Task: estimate the RPBE result for a 6-atom Mo cluster on Mo(110) (unreacted with the surface) (remark: the same calculation in r2SCAN+rVV10 missed its lab check).
Answer: energy of the heaped or upright form less the flat-lying form 1.80 eV

Task: estimate the PBEsol result for a 6-atom Cu cluster on bare Ta-terminated θ-TaN(0001) (unreacted with the surface) (remark: the same calculation in r2SCAN+rVV10 missed its lab check; a larger cell may hold a lower, longer shape).
Answer: energy of the heaped or upright form less the flat-lying form 1.35 eV

Q: What does HSE06+D3(BJ)//r2SCAN+rVV10 give for a 2-atom ruthenium cluster on the α-cristobalite SiO2(101) surface functionalized with 4.9 NH2 groups per nm² (unreacted with the surface) (remark: the same calculation in r2SCAN+rVV10 missed its lab check; the surface is metastable, as it has a lower form)?
A: The energy of the heaped or upright form less the flat-lying form is 0.26 eV.

Q: What does PBEsol give for a 6-atom Au cluster on bare GaAs(110) (unreacted with the surface) (remark: the same calculation in r2SCAN+rVV10 missed its lab check; the flat form isn't level)?
A: The energy of the heaped or upright form less the flat-lying form is 0.34 eV.

Task: estimate the PBEsol result for In_4 cluster supported on a WSe2 monolayer (unreacted with the surface) (remark: the same calculation in r2SCAN+rVV10 missed its lab check).
Answer: energy of the heaped or upright form less the flat-lying form 0.59 eV

Q: What does PBEsol give for Al_5 cluster supported on a MoS2 monolayer (unreacted with the surface) (remark: the same calculation in r2SCAN+rVV10 missed its lab check; a larger cell may hold a lower, longer shape)?
A: The energy of the heaped or upright form less the flat-lying form is -0.18 eV.

Q: What does PBEsol give for an adsorbed gold cluster of 4 atoms on clean GaN(10-10) (unreacted with the surface) (remark: the same calculation in r2SCAN+rVV10 missed its lab check; a larger cell may hold a lower, longer shape)?
A: The energy of the heaped or upright form less the flat-lying form is -0.07 eV.

Q: What does PBEsol give for an adsorbed silver cluster of 6 atoms on clean MgO(100) (unreacted with the surface) (remark: the same calculation in r2SCAN+rVV10 missed its lab check)?
A: The energy of the heaped or upright form less the flat-lying form is 0.01 eV.